{"formula": "interstitial O in amorphous In-Ga-Zn-O with an In:Ga:Zn atomic ratio of 4:2:3", "case": "Fermi level at the conduction band minimum, against ½O2", "xc": "HSE06 (relaxed in HSE06)", "remark": "a learned potential made the glass; not checked against measurements, and a related check on crystals missed", "formation energy standard deviation among defect sites, charge 0 [eV]": 0.17, "formation energy standard deviation among defect sites, charge -1 [eV]": 0.37, "formation energy standard deviation among defect sites, charge -2 [eV]": 0.52}
{"formula": "isolated slab with 8 metal-atom layers built from bulk ferroelectric Pca21 Hf0.5Zr0.5O2 in the (011) orientation", "case": "polar axis c, Hf and Zr in alternate planes, with 2 H2O taken up on each face and 1 × (H⁺ taken off on the positive face and H⁺ added on the negative face) per 37 Å² cell", "xc": "r2SCAN+rVV10", "remark": "not checked against measurements", "average M–H2O bond length for H2O attached to 1 metal center at the P− surface [Å]": 2.29, "Bader charge averaged over H2O species bonded to 1 cation at the surface with negative bound charge [e]": 0.03}
{"formula": "F at the Σ3 (111)[1-10] STGB in bcc Mo", "case": "1.45 solute atoms per nm²", "xc": "RPBE", "remark": "the same calculation in r2SCAN missed its lab check", "segregation energy at the most stable site, relative to the most stable site in bulk Mo (negative = bound) [eV]": -2.07}
{"formula": "Si", "case": "Ge in an interstitial position, net spin 0 μB at charge 0 and 1 μB at charge -1", "xc": "DD-r2SCAN", "remark": "such values missed their lab check", "PL FWHM (0 K, hole capture, initial charge -1) [eV]": 0.08}
{"formula": "MnCl2 surface with (10-14) orientation", "case": "reaction Mn(CH3)2* → Mn vacancy + Mn(CH3)2(g) at a top Mn atom (originally bonded to 5 Cl), 1.58 nm² cell", "xc": "HSE06-D3(BJ)//r2SCAN+rVV10", "remark": "not checked against measurements; a state may be metastable", "E_des(etch product) [eV]": 1.96}
{"formula": "unpassivated clean GaAs(110) surface", "case": "reaction Mg(C5H5)2(g) → MgC5H5* + C5H5* (dissociative adsorption; MgC5H5 goes to the As atom and C5H5 to the Ga atom) at two bonded surface atoms (bare Ga and bare As), 1.35 nm² cell", "xc": "r2SCAN+rVV10", "remark": "not checked against measurements", "ΔE_ads before reaction (negative if bound) [eV]": -0.81, "energy of the product relative to the separated reactants [eV]": -0.69}
{"formula": "the reaction Ir(cyclo[CCH2CH2CHCHCH2CH2CH])(MeCp)* → Ir(MeCp)* + cyclo[CCH2CH2CHCHCH2CH2CH]* on Ir(111)", "xc": "rev-vdW-DF2", "remark": "this method puts whole depositions too far uphill", "reaction energy relative to isolated adsorbed species, without coadsorbate interactions [eV]": 0.08}
{"formula": "amorphous InGaZnO4", "case": "O atom (bonded to 1 In, 1 Ga and 1 Zn; 3.37 Å from the defect) at interstitial H (charge +1; as a hydroxyl; nearest metals In at 2.3 Å, Ga at 2.4 Å, In at 2.5 Å, Ga at 2.6 Å and Ga at 2.9 Å)", "xc": "HSE06 on r2SCAN geometries", "remark": "such values missed their lab check; a learned potential made the glass", "C_Q (e²qQ/h) of ¹⁷O [MHz]": -3.18}
{"formula": "Al(N(CH3)2)2Cl* → Al(N(CH3)2)2* + Cl* on the Al/Sc-terminated Al3Sc(111) surface", "xc": "harmonic transition-state theory on RPBE//rev-vdW-DF2", "log10 of the forward rate constant in s⁻¹ at 200 °C": 10.4, "log10 of the forward rate constant in s⁻¹ at 300 °C": 11.0, "log10 of the forward rate constant in s⁻¹ at 400 °C": 11.5, "base-10 logarithm of the per-site reverse rate constant in s⁻¹ at 300 °C and unit coverages": 7.4, "log10 of the reactive sticking coefficient at 300 °C": -3.9}
{"formula": "W", "sg": "Im-3m", "case": "vacancy-assisted Si migration, on W's site, paired with a vacancy of W", "xc": "r2SCAN", "remark": "not checked against measurements", "migration barrier in all three dimensions [eV]": 2.02, "highest saddle-point energy for solute jumps, relative to the most stable solute–vacancy pair [eV]": 0.35, "binding energy of the solute–vacancy pair (positive values mean binding) [eV]": 0.40}
{"formula": "monoclinic ZrO2, space group P21/c, with Ti substituted on 6.25% of the cation sublattice", "case": "stress-free, one quasi-random Zr30Ti2O64 cell", "xc": "r2SCAN", "remark": "not checked against measurements", "pseudocubic short-axis length [Å]": 5.135, "intermediate-length cell edge in the pseudocubic setting [Å]": 5.202, "length of the longest pseudocubic cell edge [Å]": 5.324}
{"formula": "reaction Ru(EtCp)(dmpd)* + H* → Ru(EtCp)* + Hdmpd* on Ru(0001) precovered with 5.0 H per nm²", "case": "1.59 nm² cell, Hdmpd: 2,4-dimethyl-1,3-pentadiene, dmpd: 2,4-dimethylpentadienyl", "xc": "harmonic transition-state theory on optB88-vdW//rev-vdW-DF2", "remark": "the same calculation in rev-vdW-DF2 missed its lab check on clean surfaces' barriers; the barrier may be too high, as the path starts above the reactants' lowest state; the search may have missed a lower arrangement of the layer; the barrier may be too low, as DFT didn't follow the whole path; DFT didn't follow the whole path; may be too fast, as any rise to the separated fragments isn't counted", "log10 of the forward rate constant in s⁻¹ at 200 °C, per site at unit coverages": 0.6, "log10 of the forward rate constant in s⁻¹ at 300 °C, per site at unit coverages": 2.8, "log10 of the forward rate constant in s⁻¹ at 400 °C, per site at unit coverages": 4.3}